Computed values

With HSE06-D3(BJ) on r²SCAN+rVV10 geometries, we obtain for a parallel bilayer of MoSi2N4 midway between AbBcBbA BcCaCcB and AbBcBbA CaAbAaC stacking (under a vertical pressure of 8 GPa, sites lettered from the bottom, anions in capitals) (remark: not checked against measurements; sensitive to the layer spacing, which this method didn't relax) an energy (enthalpy) relative to AbBcBbA BcCaCcB stacking of 45.40 meV per unit cell.